First-principles data

We ran r2SCAN+SOC on BaCa4Te2Se3 [Cm] (remark: doubtful: it includes the strain energy of another functional's geometry) and found that its energy relative to the composition-weighted average of BaCa4Te5 and BaCa4Se5 in their C2/m forms is 22.88 meV atom⁻¹.